Computed values

HSE06 hybrid DFT predicts that a Si dangling bond (backed by three Si, a model of the Pb1 centre) near the interface of Si4O5N2 on Si(001) (1.0 Å into the Si from interface 2, total charge 0, reaction: Si-H + H′2 → Si-H′ + HH′) (remark: one path at one site in one model; this method missed its lab check) has an E_rel of the initial state (ref. charge-neutral passivated site alone and free H2) of 0.50 eV, a transition-state energy relative to the isolated neutral passivated site and gas-phase H2 of 3.79 eV and a FS energy vs. lone neutral passivated center and H2(g) of 0.50 eV. HSE06 hybrid DFT predicts that a Ga DB (As_2O back-bonded) near Al2O3/GaAs(001) with Ga termination (0.8 Å into the GaAs from interface 1, the upper cation-terminated (001) face of GaAs against Al2O3, total charge 0, reaction: Ga-H + H′2 → Ga-H′ + HH′) (remark: one path at one site in one model; the start was held apart, and is no minimum; not checked against measurements) has an E_rel of the initial state (ref. charge-neutral passivated site alone and free H2) of 1.66 eV. HSE06 hybrid DFT predicts that a dangling bond of N3≡Si• type near the Si3N4 interface with both polar faces of Al0.25Ga0.75N (5.1 Å into the amorphous Si3N4 from interface 2, the N face, (000-1), of Al0.25Ga0.75N against Si3N4, total charge 0, reaction: Si-H + H′2 → Si-H′ + HH′) (remark: one path at one site in one model; not checked against measurements) has an E_rel of the initial state (ref. charge-neutral passivated site alone and free H2) of 0.51 eV and a transition-state energy relative to the isolated neutral passivated site and gas-phase H2 of 2.81 eV. r2SCAN+rVV10 predicts that a Si dangling bond backed by two C and one N near the nitrided SiO2/4H-SiC(11-20) interface (0.6 Å into the 4H-SiC from interface 1, total charge 0, reaction: Si-H + H′2 → Si-H′ + HH′) (remark: one path at one site in one model; an end point may not be fully relaxed; the same calculation in HSE06 missed its lab check) has an E_rel of the initial state (ref. charge-neutral passivated site alone and free H2) of 0.37 eV, a transition-state energy relative to the isolated neutral passivated site and gas-phase H2 of 2.46 eV and a FS energy vs. lone neutral passivated center and H2(g) of 0.70 eV. HSE06 hybrid DFT predicts that a Si dangling bond (backed by three Si, a model of the Pb1 centre) near the interface of SiO2 on Si(001) (0.6 Å into the Si from interface 2, total charge 0, reaction: Si-H + H′2 → Si-H′ + HH′) (remark: one path at one site in one model; this method missed its lab check) has an E_rel of the initial state (ref. charge-neutral passivated site alone and free H2) of 0.40 eV, a transition-state energy relative to the isolated neutral passivated site and gas-phase H2 of 2.93 eV and a FS energy vs. lone neutral passivated center and H2(g) of 0.22 eV.